Calculated properties

Q: What does DFT-PBEsol give for KLaTi2O6 in Amm2 (+2% uniaxial strain along [100])?
A: The unit cell dimension a is 7.960 angstrom, the length of lattice vector b is 5.466 angstrom, the cell parameter along the c axis is 5.466 angstrom, the density is 5.163 g/cm3, the average distance from each atom to its closest neighbor is 2.098 angstrom and the minimum first-shell coordination distance d_min of K is 2.730 angstrom.

Q: What does DFT-PBE give for monoclinic SnSi7C8 in Pm?
A: The unit cell dimension a is 5.471 angstrom, the length of lattice vector b is 3.152 angstrom, the cell parameter along the c axis is 10.36 angstrom, the density is 3.826 g/cm3, the average distance from each atom to its closest neighbor is 1.904 angstrom and the angle between the a and c axes of the conventional cell is 90.00 degrees.